{"compound": "amorphous InGaZnO4 (cooled at 3 K/ps)", "system": "O atom (neighbours Ga at 1.97 Å (which has 5 O), In at 2.14 Å (4 O), In at 2.24 Å (6 O), In at 2.42 Å (5 O); 4.18 Å from the defect) at an O vacancy holding one H (charge 0; as H on metal; the missing O was bonded to 2 In, 1 Ga and 1 Zn; nearest metals In at 1.6 Å, Ga at 2.3 Å, Zn at 2.3 Å, In at 2.4 Å and Ga at 3.4 Å)", "method": "HSE06 on r2SCAN geometries", "remark": "not checked against measurements; a learned potential made the glass; it may ionize in a larger cell; this form is never the stable one in HSE06", "isotropic ¹⁷O hyperfine coupling [MHz]": -46.0, "principal ¹⁷O hyperfine value (smallest in size) [MHz]": -36.5, "principal ¹⁷O hyperfine value (middle in size) [MHz]": -36.5, "principal ¹⁷O hyperfine value (largest in size) [MHz]": -65.0}
{"compound": "non-crystalline In–Ga–Zn oxide with [In]:[Ga]:[Zn] = 1:4:1", "system": "O atom (neighbours Ga at 1.88 Å (which has 4 O), Ga at 2.00 Å (5 O), Ga at 2.14 Å (6 O); 2.95 Å from the defect) at an O vacancy (charge +1; the missing O was bonded to 1 In and 1 Ga; nearest metals Ga at 1.9 Å, In at 1.9 Å, Ga at 2.7 Å, Zn at 3.0 Å and Ga at 3.6 Å)", "method": "DFT-r2SCAN", "remark": "not checked against measurements; a learned potential made the glass; this form is never the stable one in HSE06", "isotropic ¹⁷O hyperfine coupling [MHz]": -28.8, "principal ¹⁷O hyperfine value (smallest in size) [MHz]": -20.3, "principal ¹⁷O hyperfine value (middle in size) [MHz]": -20.4, "principal ¹⁷O hyperfine value (largest in size) [MHz]": -45.7}
{"compound": "a-InZnO (In:Zn = 1:3)", "system": "O atom (neighbours Zn at 1.99 Å (which has 4 O), Zn at 2.06 Å (5 O), In at 2.12 Å (5 O), In at 2.18 Å (4 O); 3.13 Å from the defect) at an O vacancy (charge +1; the missing O was bonded to 1 In and 3 Zn; nearest metals In at 1.9 Å, Zn at 2.2 Å, Zn at 2.5 Å, Zn at 2.5 Å and In at 3.3 Å)", "method": "DFT-r2SCAN", "remark": "not checked against measurements; a learned potential made the glass; it may ionize in a larger cell; this form is never the stable one in HSE06", "isotropic ¹⁷O hyperfine coupling [MHz]": -78.0, "principal ¹⁷O hyperfine value (smallest in size) [MHz]": -69.0, "principal ¹⁷O hyperfine value (middle in size) [MHz]": -70.0, "principal ¹⁷O hyperfine value (largest in size) [MHz]": -93.0}
{"compound": "amorphous Ga2O3", "system": "O atom (neighbours Ga at 1.86 Å (which has 5 O), Ga at 1.89 Å (3 O), Ga at 1.93 Å (5 O); 3.71 Å from the defect) at an O vacancy holding two H (charge +1; as one H on metal and a hydroxyl; the missing O was bonded to 3 Ga; nearest metals Ga at 2.0 Å, Ga at 2.2 Å, Ga at 2.6 Å, Ga at 2.7 Å and Ga at 2.9 Å)", "method": "LAK on r2SCAN geometries", "remark": "not checked against measurements; a learned potential made the glass; this form is never the stable one in HSE06", "isotropic ¹⁷O hyperfine coupling [MHz]": -76.9, "principal ¹⁷O hyperfine value (smallest in size) [MHz]": -66.9, "principal ¹⁷O hyperfine value (middle in size) [MHz]": -67.2, "principal ¹⁷O hyperfine value (largest in size) [MHz]": -96.7}
{"compound": "amorphous In-Ga-Zn oxide (In:Ga:Zn = 1:1:2)", "system": "O atom (neighbours Ga at 1.86 Å (which has 4 O), In at 2.12 Å (5 O), In at 2.13 Å (5 O); 2.89 Å from the defect) at an O vacancy (charge +1; the missing O was bonded to 2 In and 2 Zn; nearest metals Zn at 1.8 Å, In at 2.2 Å, In at 2.5 Å, Zn at 2.6 Å and Ga at 3.3 Å)", "method": "LAK on r2SCAN geometries", "remark": "not checked against measurements; a learned potential made the glass; this form is never the stable one in HSE06", "isotropic ¹⁷O hyperfine coupling [MHz]": -83.0, "principal ¹⁷O hyperfine value (smallest in size) [MHz]": -71.0, "principal ¹⁷O hyperfine value (middle in size) [MHz]": -71.0, "principal ¹⁷O hyperfine value (largest in size) [MHz]": -106}
{"compound": "non-crystalline In–Ga–Zn oxide with [In]:[Ga]:[Zn] = 5:1:3", "system": "O atom (neighbours Zn at 2.05 Å (which has 5 O), Zn at 2.21 Å (4 O), In at 2.23 Å (6 O), In at 2.37 Å (6 O); 2.5 Å from the defect) at interstitial H (charge 0; as H on metal; nearest metals Zn at 1.7 Å, In at 2.2 Å, Zn at 2.6 Å, Ga at 3.0 Å and Ga at 3.2 Å)", "method": "DFT-r2SCAN", "remark": "a learned potential made the glass; the structure isn't a minimum in HSE06; this form is never the stable one in HSE06", "isotropic ¹⁷O hyperfine coupling [MHz]": -35.9, "principal ¹⁷O hyperfine value (smallest in size) [MHz]": -11.3, "principal ¹⁷O hyperfine value (middle in size) [MHz]": -11.8, "principal ¹⁷O hyperfine value (largest in size) [MHz]": -84.5}
{"compound": "non-crystalline In–Ga–Zn oxide with [In]:[Ga]:[Zn] = 3:2:1", "system": "O atom (neighbours Ga at 1.86 Å (which has 4 O), In at 2.12 Å (4 O), In at 2.44 Å (6 O), In at 2.49 Å (6 O); 2.95 Å from the defect) at an O vacancy (charge +1; the missing O was bonded to 3 In and 1 Ga; nearest metals Ga at 1.5 Å, In at 1.9 Å, In at 2.3 Å, In at 2.9 Å and Ga at 3.7 Å)", "method": "HSE06 on r2SCAN geometries", "remark": "not checked against measurements; a learned potential made the glass; this form is never the stable one in HSE06", "isotropic ¹⁷O hyperfine coupling [MHz]": -35.0, "principal ¹⁷O hyperfine value (smallest in size) [MHz]": -19.2, "principal ¹⁷O hyperfine value (middle in size) [MHz]": -19.2, "principal ¹⁷O hyperfine value (largest in size) [MHz]": -66.7}
{"compound": "non-crystalline In–Ga–Zn oxide with [In]:[Ga]:[Zn] = 4:2:3", "system": "O atom (neighbours Ga at 1.80 Å (which has 4 O), Ga at 1.84 Å (3 O), In at 2.21 Å (6 O); 2.9 Å from the defect) at an O vacancy (charge +1; the missing O was bonded to 1 In, 1 Ga and 2 Zn; nearest metals Ga at 1.9 Å, Zn at 2.2 Å, Zn at 2.2 Å, In at 2.9 Å and Ga at 3.2 Å)", "method": "HSE06 on r2SCAN geometries", "remark": "not checked against measurements; a learned potential made the glass; this form is never the stable one in HSE06", "isotropic ¹⁷O hyperfine coupling [MHz]": -30.5, "principal ¹⁷O hyperfine value (smallest in size) [MHz]": -21.9, "principal ¹⁷O hyperfine value (middle in size) [MHz]": -22.6, "principal ¹⁷O hyperfine value (largest in size) [MHz]": -47.0}